{"formula": "Cu", "sg": "Fm-3m", "case": "in tension along [211], other stresses relaxed", "xc": "RPBE", "remark": "past the first instability in r2SCAN", "true stress at 25% elongation [GPa]": 11.2}
{"formula": "wurtzite AlN", "case": "point defect Os_Al, charge +2, spin 1/2, about Cs symmetry, nucleus: Al with 4 N at 1.85 to 1.98 Å, 2.99 Å from the atom with the most spin, mean of 2 alike", "xc": "PBEsol on HSE06 geometries", "²⁷Al C_Q [MHz]": 11.3, "N↑ − N↓ in the atom's Voronoi cell [electrons]": 0.012}
{"formula": "B at the Σ5 (001) twist boundary in body-centred cubic W", "case": "most stable site, one solute atom per 1.00 nm²", "xc": "r²SCAN", "minimum B-W distance from the solute [Å]": 2.23, "Bader charge of the boron solute [e]": -1.20, "Voronoi volume of the B solute [Å^3]": 11.0}
{"formula": "Si(100)-(2×1), with one H on each dimer atom", "case": "reaction Si-H* + Ta(NMe2)5 → Si-NMe2* + TaH(NMe2)4 (ligand's swap with surface hydrogen), 1.18 nm² cell", "xc": "HSE06-D3(BJ)//r2SCAN+rVV10", "remark": "not checked against measurements", "ΔE_ads of the pre-reaction complex (negative when bound) [eV]": -0.95, "reaction energy from separated reactants to separated products [eV]": -0.04, "reaction energy from isolated reactants to adsorbed products (before desorption) [eV]": -0.01, "E_des of the gas-phase product [eV]": -0.03}
{"formula": "initially bare Ge(100), with buckled dimers (p(2×2)), then modified (added HF: 1.6 per nm²)", "case": "recoil ejection of F from the surface, kick along the outward normal to the F atom, which has 1 F-Ge bond to the surface and is outermost, 1.28 nm² cell at 0 K, one trajectory after a recoil of 5.227 eV", "xc": "r2SCAN molecular dynamics", "upward displacement of the F atom at 7.75 fs [Å]": 0.53, "upward displacement of the F atom at 16.65 fs [Å]": 1.04, "upward displacement of the F atom at 27.15 fs [Å]": 1.52, "upward displacement of the F atom at 40.65 fs [Å]": 2.03, "upward displacement of the F atom at 55.65 fs [Å]": 2.52}
{"formula": "p(2×2) asymmetric-dimer phase of clean Si0.5Ge0.5(100)", "case": "N atom (bonded to H and 2 C, and to Si of the surface) of intact adsorbed HNMe2, coverage 0.82 per nm²", "xc": "r2SCAN+rVV10", "remark": "one random arrangement of the alloy", "r(N-H) [Å]": 1.03, "smallest bonded N–C distance [Å]": 1.48, "d_max(N–C) [Å]": 1.49, "N–Si bond length to the surface [Å]": 1.95, "perpendicular height above the outermost heavy atom of the adsorbate-free substrate [Å]": 1.2}
{"formula": "Si2CN4", "sg": "Aea2", "case": "point defect Ru_Si, with the pure elements as reservoirs", "xc": "HSE06", "remark": "a hybrid suits this metal reservoir poorly; not checked against measurements", "formation energy with the Fermi level at midgap [eV]": 5.86, "energetically most favorable charge state, Fermi level halfway between VBM and CBM [e]": -1, "E_form at the VBM (q = +1) [eV]": 4.82, "E_form at the VBM (q = 0) [eV]": 6.05, "E_form at the VBM (q = -1) [eV]": 8.76, "E_form at the VBM (q = -2) [eV]": 13.13}
{"formula": "CuAl2", "sg": "I4/mcm", "case": "free-standing 3.11 nm thick (110) film, 29 atomic layers, both faces Al-terminated and cut 1.35 Å above the next Al layer, with 4.9 O atoms/nm² adsorbed in an ordered layer on the top face, 300 K, current along [001]", "xc": "PBEsol on rescaled r2SCAN geometries", "remark": "not checked against measurements", "ballistic-limit G/W [G₀/nm]": 27.6, "area-specific ballistic conductance G_bal/A [×10¹⁵ S/m²]": 0.685, "ratio of ballistic conductance per cross-sectional area to that of the bulk": 0.599, "σ/σ_bulk (same constant τ)": 0.432, "fraction of the adsorbate-free film's ballistic conductance along the same lattice direction": 0.757}
{"formula": "β-Si3N4", "case": "point defect Pb_Si, charge -1, spin 1/2, about Cs symmetry, nucleus: Si with 4 N at 1.66 to 1.77 Å, 3.08 Å from the atom with the most spin, mean of 2 alike", "xc": "DD-PBE0 on HSE06 geometries", "remark": "this charge is never the stable one", "N↑ − N↓ in the atom's Voronoi cell [electrons]": 0.006}
{"formula": "tetragonal SrTiO3", "sg": "I4/mcm", "case": "Hg on Ti's site, charge -1, spin 1/2, about C1 symmetry, nucleus: Sr with 11 O at 2.54 to 2.91 Å, 3.41 Å from the atom with the most spin, mean of 2 alike", "xc": "PBEsol on HSE06 geometries", "remark": "this charge is never the stable one; some of the distortion may be the host's own; the isotropic part lacks core polarization", "strontium-87 Fermi-contact hyperfine coupling [MHz]": 1.00, "axial hyperfine constant b(⁸⁷Sr) (with A∥ = a + 2b) [MHz]": 0.01}
{"formula": "monoclinic ZrO2", "case": "point defect Co_Zr, charge +1, spin 2, about C1 symmetry, nucleus: Co with 6 O at 1.73 to 2.19 Å, part of the defect and with the most spin", "xc": "HSE06", "remark": "transition-metal guests' couplings missed their lab check; a lower, rearranged state exists; the ground state is unsure; the orbital term is left out, and may be large", "smallest-magnitude principal value of the ⁵⁹Co hyperfine tensor [MHz]": -7.26, "⁵⁹Co principal hyperfine coupling constant (second largest in magnitude) [MHz]": -68.4, "largest-magnitude principal value of the ⁵⁹Co hyperfine tensor [MHz]": -128, "core contribution to the ⁵⁹Co Fermi-contact hyperfine constant [MHz]": -169}
{"formula": "OH-terminated α-cristobalite SiO2(101) with 4.9 OH nm⁻² as single silanols", "case": "reaction O-H* + [Cu(iPr-amd)]2 → O-Cu2(iPr-amd)* + HiPr-amd (first ligand exchange; iPr-amd = N,N'-diisopropylacetamidinato), 1.63 nm² cell", "xc": "r2SCAN+rVV10", "post-reaction bond distance R(Cu-O) of the newly formed bond [Å]": 1.82}
{"formula": "an extra Ag atom in amorphous Al3O3N", "case": "charge 0, mean over cells' lowest sites", "xc": "r²SCAN", "remark": "not checked against measurements; a learned potential made the glass", "solution energy with bulk silver as the reference state [eV]": 2.96, "insertion energy relative to an isolated Ag atom [eV]": 0.09}
{"formula": "amorphous Ga-Zn oxide (Ga:Zn = 1:2)", "case": "Zn atom (neighbours O at 1.87, 1.96, 2.05 and 2.07 Å; nearest metal Ga at 2.89 Å; 2.5 Å from the defect) at interstitial H (charge +1; as a hydroxyl; nearest metals Zn at 2.5 Å, Zn at 2.5 Å, Zn at 2.5 Å, Zn at 2.8 Å and Zn at 2.8 Å)", "xc": "r²SCAN", "remark": "such values missed their lab check; a learned potential made the glass", "⁶⁷Zn C_Q [MHz]": -28.8, "quadrupolar asymmetry parameter η_Q": 0.04}
{"formula": "the gas-phase insertion Si(CH3)4 + SiHCl → CH3SiHClSi(CH3)2CH3", "xc": "ωB97M-V//ωB97X-D3(BJ)", "enthalpy of reaction at 298 K [kJ/mol]": -178.3, "Gibbs free energy of reaction at 100 °C and 1 bar [kJ/mol]": -125.0, "Gibbs free energy of reaction at 200 °C and 1 bar [kJ/mol]": -109.8, "Gibbs free energy of reaction at 300 °C and 1 bar [kJ/mol]": -94.6, "Gibbs free energy of reaction at 400 °C and 1 bar [kJ/mol]": -79.5}
{"formula": "amorphous gallium-zinc oxide (5:1 Ga:Zn)", "case": "O atom (bonded to 3 Ga and 1 Zn; 3.73 Å from the defect) at an O vacancy holding one H (charge +1; as H on metal; the missing O was bonded to 3 Ga; nearest metals Ga at 1.7 Å, Ga at 2.3 Å, Ga at 2.5 Å, Ga at 2.9 Å and Ga at 3.3 Å)", "xc": "LAK on r2SCAN geometries", "remark": "such values missed their lab check; a learned potential made the glass", "C_Q(¹⁷O) [MHz]": 3.02}
{"formula": "monoclinic HfO2", "sg": "P21/c", "case": "Ca on Hf's site next to W on Hf's site, charge -2, spin 1, about C1 symmetry, nucleus: Hf with 7 O at 1.97 to 2.30 Å, 3.39 Å from the atom with the most spin", "xc": "r2SCAN on HSE06 geometries", "remark": "hardly checked against measurements for such a metal; the isotropic part lacks core polarization", "¹⁷⁷Hf isotropic hyperfine parameter a_iso [MHz]": 3.26, "axial part (A∥ − A_iso)/2 of the ¹⁷⁷Hf hyperfine tensor [MHz]": 0.45}
{"formula": "h-BN", "sg": "P63/mmc", "case": "N on B's site next to Si on B's site, at the measured lattice, charge +1", "xc": "r²SCAN", "remark": "such values missed their lab check", "initial-state N 1s core-level shift ΔE_B with respect to the perfect crystal for the atom at 0.8 Å from the defect centre [eV]": 2.07, "initial-state N 1s core-level shift ΔE_B with respect to the perfect crystal for the atom at 1.4 Å from the defect centre [eV]": 4.83, "initial-state N 1s core-level shift ΔE_B with respect to the perfect crystal for the atom at 1.9 Å from the defect centre [eV]": 2.30, "initial-state N 1s core-level shift ΔE_B with respect to the perfect crystal for the atom at 2.0 Å from the defect centre [eV]": 0.88, "initial-state N 1s core-level shift ΔE_B with respect to the perfect crystal for the atom at 2.6 Å from the defect centre [eV]": 2.03, "initial-state N 1s core-level shift ΔE_B with respect to the perfect crystal for the atom at 2.7 Å from the defect centre [eV]": 0.88}
{"formula": "H-decorated O vacancy near the interface of amorphous Al2O3 on amorphous SiO2", "case": "2.6 Å into the amorphous Al2O3 from interface 1", "xc": "HISS", "remark": "one site in one model; includes a wider rearrangement of the stack; a lower structure may be missing; the passivant doesn't stay bonded at the defect; not checked against measurements", "binding energy E_b referenced to an isolated H atom, positive for a bound state, with the defect charge unchanged at +2 [eV]": 0.19}
{"formula": "amorphous indium-gallium oxide (1:5 In:Ga)", "case": "O atom (bonded to 3 Ga; 2.94 Å from the defect) at an O vacancy (charge 0; the missing O was bonded to 3 Ga; nearest metals Ga at 1.4 Å, Ga at 1.6 Å, Ga at 2.8 Å, Ga at 3.2 Å and Ga at 3.4 Å)", "xc": "r²SCAN", "remark": "such values missed their lab check; a learned potential made the glass", "C_Q(¹⁷O) [MHz]": 5.94, "quadrupolar asymmetry parameter η_Q": 0.73}
{"formula": "amorphous In-Zn oxide (In:Zn = 1:5)", "case": "O atom (bonded to 1 In and 3 Zn; 3.41 Å from the defect) at an O vacancy holding one H (charge +1; as H on metal; the missing O was bonded to 1 In and 3 Zn; nearest metals Zn at 2.1 Å, Zn at 2.2 Å, Zn at 2.4 Å, In at 2.4 Å and Zn at 3.1 Å)", "xc": "HSE06 on r2SCAN geometries", "remark": "such values missed their lab check; a learned potential made the glass", "C_Q(¹⁷O) [MHz]": 3.16}
{"formula": "a C dangling bond (backed by three Si, a C adatom over a second-layer C) near the interface of SiO2 on the polar faces of 4H-SiC", "case": "0.5 Å into the amorphous SiO2 from interface 1, the Si face, (0001), of 4H-SiC against SiO2, total charge 0, reaction: among the atoms of C• + H2O, a step that breaks Si-C and O-H and forms C-H", "xc": "HISS", "remark": "one path at one site in one model; a more direct path may be much lower; not checked against measurements", "transition-state energy relative to the isolated neutral dangling bond and gas-phase H2O [eV]": 0.11}
{"formula": "Br-covered Mo(211) at a coverage of 8.3 Br atoms/nm², starting from the clean surface", "case": "0.97 nm² cell", "xc": "r2SCAN+rVV10", "remark": "from a provisional projection; r2SCAN+rVV10's magnetism here may be an artefact", "mean Br-Mo ICOHP for added Br bonded to 3 Mo [eV]": -1.83, "avg. Br-Mo bond order from ICOBI, added Br on 3 Mo": 0.29}
{"formula": "bixbyite In2O3", "sg": "Ia-3", "case": "Hf on In's site next to interstitial O, charge -1, C1 symmetry, local vibrational mode: the 5th highest of 5, mostly of atoms other than the defect's O", "xc": "r²SCAN", "remark": "may lie within the host's longitudinal optical band", "fraction of the mode's kinetic energy on one O atom 2.58 Å from the defect O atom": 0.18, "fraction of the mode's kinetic energy on one O atom 2.64 Å from the defect O atom": 0.13, "fraction of the mode's kinetic energy on one O atom 2.66 Å from the defect O atom": 0.08, "kinetic energy distribution (KED) fraction for the O atom in the defect": 0.05}